(100)-oriented Co4Ni surface (space group C2/m), 3.5 Å thick film; MS-PBEl (remark: doubtful: it includes the strain energy of another functional's geometry); surface energy: 2.6 J/m²
Cs2ZnSi (space group Cmcm), neutral missing Cs atom, 32-atom simulation cell, with respect to the elemental phases; r2SCAN; formation energy: 0.9 eV